When Al3IrCa3Si2 [P-62m] is calculated with DFT (PBEsol), the heat of formation is -0.58 eV/atom.
We ran SOGGA on ordered Hf0.75Zr0.25 [Pmm2] and found that its heat of formation is 0.00 eV/atom.
We ran DFT (PBEsol) on Rb4AlGa3Si2Ge2 [Imm2] and found that its heat of formation is -0.11 eV/atom.
When Ni3Nb2Mg [P4/mmm] is calculated with DFT (PBEsol), the heat of formation is -0.16 eV/atom.